DFT results

We ran r2SCAN on an Ti atom inserted into amorphous Ga2O3 (charge +4, mean over cells' lowest sites) (remark: this method missed its lab check; a learned potential made the glass) and found that its distance from Ti to its nearest atom is 1.81 Å.